Calculated properties

IrSnSe [P2_1/c]; PBE; calculated minimum direct energy gap: 0.77 eV
In2AgLiTe4 [Pc]; HSE06; calculated minimum direct energy gap: 1.68 eV
RbVF3 [R-3m]; r2SCAN+rVV10; calculated minimum direct energy gap: 2.58 eV
CuLi5O3 [Cmme]; HSE06; calculated minimum direct energy gap: 3.02 eV